r²SCAN with HSE06 band edges run on GaP, Ni_Ga (remark: further charges may be stable) finished: number of unpaired electrons in the 0 charge state = 3, number of unpaired electrons in the -1 charge state = 2, number of unpaired electrons in the -2 charge state = 1, number of unpaired electrons in the -3 charge state = 0.00
r2SCAN meta-GGA run on Y3IrO6(14-50) (space group R-3), outermost layer YO2, subsurface YIrO2 finished: outward relaxation of surface Y atoms relative to the slab center = -0.13 Å
r2SCAN meta-GGA run on V3Cr3Ga2 (space group R32), (10-11) surface, ending in half a plane of V over VCrGa finished: on-site magnetic moment μ of the outermost V atoms = 2.18 Bohr magnetons, on-site magnetic moment μ of the outermost Cr atoms = 2.88 Bohr magnetons
r²SCAN+rVV10 run on CuHg2AlSe4 (space group I-4), (102) surface, ending in Se over CuHg2AlSe2 finished: mean specific surface energy = 0.47 J/m², mean direction-averaged surface stress (tensile positive) = 0.3 N/m
r2SCAN meta-GGA run on Cu2ZnSnSe2S2(010) (space group Fmm2), outermost layer Se, subsurface 2 Cu, from the bulk band edges finished: ionization potential = 5.48 eV
r²SCAN+rVV10 run on Cs3InP2 (space group P-1), (110) surface, ending in Cs over Cs and 2 Cs, from the bulk band edges finished: ionization potential = 1.84 eV
HSE06 hybrid DFT run on LiWSbO6(110) (space group Pbcn), outermost layer LiO, subsurface O, from the bulk band edges finished: ionization potential = 8.60 eV
r²SCAN+rVV10 run on LaAuSb2(001) (space group P4/nmm), outermost layer a half layer of Sb, subsurface La finished: γ_surf = 1.01 J/m²
r2SCAN meta-GGA run on Ca2B2O5 (space group P21/c), V_B⁰, Wyckoff position 4e at (0.34, 0.54, 0.34), B-rich limit finished: formation energy of the unrelaxed defect = 11.02 eV, change in total magnetization = 1 Bohr magnetons
DD-RSH-CAM run on rhombohedral BaTiO3 (space group R3m), interstitial Cr finished: 300 K emission peak width (FWHM) for capture of a CBM electron by the +3 charge state = 0.70 eV
r2SCAN meta-GGA run on Ca2AgBiS4 (space group Fmm2), self-trapped hole finished: self-trapping energy = 0.04 eV, level position above the VBM = 0.36 eV, strain energy of the distorted lattice = 0.32 eV
r2SCAN meta-GGA run on Ba2Fe2N3 (space group Cmce), (010) surface, ending in N over Ba finished: WF = 3.28 eV
DD-RSH-CAM run on yavapaiite-type BaSn(PO4)2, H_i finished: transition level ε(-1/+1) measured from the VBM = 6.31 eV, transition level ε(-1/+1) measured down from the CBM = 2.20 eV
r2SCAN meta-GGA run on rhombohedral perovskite LaAlO3, N_O–N_O complex finished: transition level ε(+3/+4) measured from the VBM = 0.34 eV, transition level ε(+2/+3) measured from the VBM = 0.94 eV, transition level ε(+1/+2) measured from the VBM = 1.55 eV, transition level ε(0/+1) measured from the VBM = 1.65 eV, transition level ε(-2/0) measured from the VBM = 1.77 eV
r²SCAN+U run on LaMn2O5 (space group Pbam), (110) surface, ending in Mn over 2 O, La and 3 O, from the bulk band edges finished: ionization potential = 5.12 eV
r2SCAN meta-GGA run on HoCu4Ag(100) (space group F-43m), outermost layer a half layer of Cu, subsurface Ag finished: WF = 4.16 eV
r2SCAN meta-GGA run on Mg3Pt (space group P63/mmc), (10-10) surface, ending in half a plane of Mg over Mg2Pt finished: WF = 3.37 eV
HSE06 hybrid DFT run on Sn2IF3(172) (space group Cmcm), outermost layer Sn2IF3, subsurface Sn2IF3, from the bulk band edges finished: ionization potential = 5.98 eV
HSE06 hybrid DFT run on CuZn3InS5 (space group P1), Sn_In, site 1a: 1.0 0.6 0.2 (remark: further charges may be stable) finished: transition level ε(-1/+1) measured from the VBM = 1.58 eV, transition level ε(-1/+1) measured down from the CBM = 0.60 eV
HSE06 hybrid DFT run on C12H8Ag2FeN8(001) (space group C2/c), outermost layer a half layer of Ag, subsurface CH, from the bulk band edges finished: ionization potential = 5.89 eV
r2SCAN meta-GGA run on YRh2GeSi(101) (space group I4mm), outermost layer a half layer of Y, subsurface Rh finished: WF = 3.53 eV
r2SCAN meta-GGA run on Ru2Ge3 (space group P-4c2), (102) surface, ending in half a plane of Ge over Ge and Ge finished: mean specific surface energy = 1.57 J/m², mean direction-averaged surface stress (tensile positive) = 1.1 N/m
r²SCAN with HSE06 band edges run on La3AgSiSe7 (space group P63), Mg_La, growth conditions most conducive to defect formation (remark: further charges may be stable) finished: defect formation enthalpy with the Fermi energy at midgap = 0.84 eV
r²SCAN with HSE06 band edges run on half-Heusler ScPtSb, V_Pt (remark: further charges may be stable) finished: transition level ε(-1/0) measured from the VBM = 0.69 eV, transition level ε(-1/0) measured down from the CBM = 0.25 eV
HSE06 hybrid DFT run on Au3SnP7(100) (space group P21/m), outermost layer Au2Sn, subsurface 2 P, from the bulk band edges finished: ionization potential = 4.98 eV
r²SCAN with HSE06 band edges run on Zn2SnSiN4 (space group Pmn21), Sb_Sn (remark: further charges may be stable) finished: number of unpaired electrons in the +1 charge state = 0.00, number of unpaired electrons in the 0 charge state = 1
r²SCAN+U run on FeTiTaO6 (space group P42nm), (110) surface, ending in 3 O over Fe2Ti2Ta2O6, from the bulk band edges finished: electron affinity (EA) = 5.20 eV
r²SCAN+rVV10 run on Al4(P2S6)3(001) (space group C2), outermost layer 9 S, subsurface 3 P, from the bulk band edges finished: ionization potential = 6.47 eV
r2SCAN meta-GGA run on Pt5Se4 (space group P21/c), V_Se⁰, Wyckoff position 4e at (0.49, 0.54, 0.36), Se-rich limit finished: defect formation enthalpy ΔHf = 2.49 eV
r²SCAN+rVV10 run on C3H6CdO6 (space group C2/c) finished: single-layer thickness (outermost atoms, center to center) = 6.67 Å, relaxation strain of the exfoliated layer = -5.2 %, interlayer spacing in the crystal = 5.76 Å, closest interlayer contact distance = 1.74 Å
r²SCAN+rVV10 with HSE06 band edges run on CdZn3Se4 (space group P-4m2), Li on Zn's site, site 2f at 0.5 0.5 0.26, in the growth that favours it most finished: defect formation enthalpy with the Fermi energy at midgap = 0.05 eV
r2SCAN meta-GGA run on CaAuGa6 (space group P4/mmm), (101) surface, ending in Ga over Ga and Ga and, on the other side, ending in Ca over Ga finished: mean specific surface energy = 0.79 J/m², mean direction-averaged surface stress (tensile positive) = 1.3 N/m